Compound; Symmetry; System; Method; Result
trigonal CaMg2SbI3; P-3m1; -; r2SCAN; total magnetic moment per atom 0.00 μB/atom
tetragonal LiTlO2; I4_1/amd; -; r2SCAN+rVV10; formation energy from the elements -1.29 eV/atom
rhombohedral ordered MoTe1.5Se0.5; R3m; -; HSE06; "computed minimum direct energy gap 0.58 eV; computed energy gap including spin-orbit interaction 0.39 eV"
triclinic ZnGa2TeS3; P1; -; HSE06; "computed minimum direct energy gap 2.65 eV; computed energy gap including spin-orbit interaction 2.59 eV"
Li2HgAl2S5; C2; (301) surface; r2SCAN; surface energy 0.56 J m-2
CdGa2SiAs4; I-42m; -; r2SCAN; bulk modulus B 70 GPa
monoclinic CaP2O6N2H6; P2_1/c; -; r2SCAN+rVV10; average volume per atom 9.5 Å^3/atom
cubic K3CuS2; I4_132; -; r2SCAN; "shear modulus of elasticity 8 GPa; Young's modulus 21 GPa"
LaYAl2O6; Pmn21; (001) surface; r2SCAN; surface energy 1.67 J m-2
monoclinic Lu8Hf3Se18; C2/m; -; r2SCAN+D4; "theoretical density 7.16 g/cc; formation energy with respect to competing phases 31 meV atom⁻¹"
tetragonal BaSr2IF5; P4/nmm; -; r2SCAN; average volume per atom 21.2 Å^3/atom
tetragonal NiPd3Hg4; P4/mmm; -; r2SCAN; "theoretical density 14.46 g/cc; formation energy with respect to competing phases 86 meV atom⁻¹; atomization energy per atom 2.44 eV/atom; electronic DOS g(EF) 0.30 per eV per atom"
orthorhombic Ba4Al6O12(O2); Cmc2_1; -; r2SCAN; "depth of the in-gap state of the self-trapped hole 2.53 eV; EST(h⁺) 1.21 eV; energy level above the VBM of a hole self-trapped on O 2.53 eV"
NaPd6Au; Fm-3m; -; r2SCAN; "theoretical density 11.52 g/cc; formation energy with respect to competing phases 50 meV atom⁻¹; atomization energy per atom 3.72 eV/atom; electronic DOS g(EF) 0.98 per eV per atom"
trigonal BiScCrO7; P-3; -; r2SCAN+rVV10; average volume per atom 14.2 Å^3/atom
(001) tetragonal Zr2GaSb3 surface; P-4m2; -; r2SCAN; vacuum work function 4.79 eV